Computed values

At the r2SCAN+U level, SrV₂(PO₄)₂·2H₂O in C2/m, No. 12 shows an electrons per atom (filled shells, V 3d) of 3.5, a band centre from the valence band top (filled shells, V 3d) of -1.00 eV, an electrons per atom (filled shells, H 1s) of 0.4, a band centre from the valence band top (filled shells, H 1s) of -10.46 eV, an electrons per atom (filled shells, P 3p) of 1.1 and a band centre from the valence band top (filled shells, P 3p) of -7.62 eV.
According to r2SCAN, ScZr₄Cu in P4/mmm, No. 123 has an electrons per atom (filled shells, Sc 3d) of 1.8, a band centre from the Fermi level (filled shells, Sc 3d) of -1.07 eV, an electrons per atom (filled shells, Zr 4d) of 3.2, a band centre from the Fermi level (filled shells, Zr 4d) of -1.50 eV, an electrons per atom (filled shells, Cu 3d) of 9.7 and a band centre from the Fermi level (filled shells, Cu 3d) of -3.52 eV.